Crystal & Symmetry & Case & Method & Remark & Azimuthally averaged tensile surface stress [N/m] \\
\hline
kukharenkoite-(La) (Ba$_{2}$La(CO$_{3}$)$_{3}$F) & - & (001)-oriented surface, BaF-terminated, with 2 O beneath & r2SCAN meta-GGA & - & 0.0 \\
Ca1 F6 Sn2(010) surface & #2 & F-terminated, with SnF beneath & r²SCAN+rVV10 & - & 0.0 \\
thulium pentaphosphide(10$\bar{1}$) surface & #11 & terminated by 2 P, with TmP$_{2}$ beneath & r2SCAN meta-GGA & 4f levels left out & 0.3 \\
YTe2 & P4/nmm & (001) surface, ending in half a plane of Te over Y & r²SCAN+rVV10 & - & 2.6 \\
C4 O1 Zr5(10$\bar{1}$10) surface & #166 & C4 O1 Zr5-terminated, with C4 O1 Zr5 beneath & r2SCAN meta-GGA & - & 2.4 \\
La1 Li2 O7 Ta2(103) surface & #139 & terminated by half a layer of O, with O and Li beneath & r2SCAN meta-GGA & - & 0.5 \\
YTiGe & I4/mmm & (101) surface, ending in half a plane of Ti over Y & r2SCAN meta-GGA & - & 1.2 \\
In1 S1 Te1(010) surface & #14 & terminated by half a layer of S, with InTe beneath & r²SCAN+rVV10 & - & 0.0 \\
Sc1 Sn3(110) surface & #63 & Sc-terminated, with Sn beneath & r2SCAN meta-GGA & - & 1.0 \\
Cr1 Nb1 P1(001) surface & #62 & Nb-terminated, with P beneath & r2SCAN meta-GGA & - & 1.3 \\
Al2 Ba1(110) surface & #227 & terminated by half a layer of Al, with BaAl beneath & r2SCAN meta-GGA & - & -0.4 \\
copper cobalt tin sulphide(001) surface & #121 & terminated by half a layer of Cu, with 2 S beneath & r2SCAN meta-GGA & - & -0.2 \\
Cu2 S3 Ti1(20$\bar{1}$) surface & #12 & S-terminated, with S and Ti beneath & r2SCAN meta-GGA & - & 0.8 \\
orthorhombic TiPd martensite(001) surface & - & Ti-terminated, with Pd beneath & r2SCAN meta-GGA & - & 0.9 \\
Ag1 Nd1 Pb1(10$\bar{1}$0) surface & #186 & terminated by half a layer of Nd, with AgPb beneath & r2SCAN meta-GGA & - & -0.5 \\
HgSnSe & Cmme & (110) surface, ending in half a plane of SnSe over Hg & r²SCAN+rVV10 & - & 0.3 \\
Be1 Ge1 Sb2(001) surface & #122 & terminated by half a layer of Sb, with BeGe beneath & r²SCAN+rVV10 & - & 1.2 \\
Y2RhSi3 & P63/mmc & (10-11) surface, ending in Rh over 3 Si and 4 Y & r2SCAN meta-GGA & - & 1.0 \\
MoZn7 & Fm-3m & (110) surface, ending in half a plane of Zn over MoZn3 & r2SCAN meta-GGA & - & 1.8 \\
B5 Y2(111) surface & #14 & terminated by 2 B, with 3 Y beneath & r2SCAN meta-GGA & - & 1.4 \\
Pt5 Ti3(101) surface & #72 & TiPt-terminated, with TiPt$_{3}$ beneath & r2SCAN meta-GGA & - & 3.2 \\
C3H4KN3OS3 & P-1 & (101) surface, ending in KH over 2 O, S, H and KC6H6N5S2 & r²SCAN+rVV10 & - & 0.0 \\
silver selenogallate(010) surface & #31 & Se-terminated, with Ag beneath & r²SCAN+rVV10 & - & 0.6 \\
D022 titanium trialuminide(112) surface & #139 & TiAl$_{3}$-terminated, with TiAl$_{3}$ beneath & r2SCAN meta-GGA & - & 1.5 \\